First-principles data

[CCSD(T)//ωB97X-D3(BJ)] gas-phase dissociative ionization e⁻ + InMe2(NMe2) → InMe2 + NMe2⁺ (rearranged) + 2 e⁻ (remark: not checked against measurements): thermodynamic threshold (T = 0 K) = 8.54 eV
[ωB97M-V//ωB97X-D3(BJ)] gas-phase dissociative electron attachment e⁻ + CoCp(C4H6) → CoCp⁻ + 1,3-C4H6, ligand: butadiene (remark: not checked against measurements; a structure keeps a stray imaginary mode): thermodynamic threshold (T = 0 K) = 1.50 eV